{"compound": "iron silicide (Fe₅Si₇)", "space_group": "#107", "method": "MACE-MPA-0 (machine-learned potential)", "G_VRH [GPa]": 82.75, "modulus of elasticity (Hill average) [GPa]": 209.2, "C11 [GPa]": 238.1, "C12 [GPa]": 123.8, "C13 [GPa]": 94.01, "C33 [GPa]": 231.7}
{"compound": "cadmium mercury sulfide (CdHg₃S₄)", "space_group": "#160", "method": "r2SCAN", "G_VRH [GPa]": 15.18, "modulus of elasticity (Hill average) [GPa]": 41.97, "C11 [GPa]": 85.68, "C12 [GPa]": 49.34, "C13 [GPa]": 43.38, "C33 [GPa]": 89.95}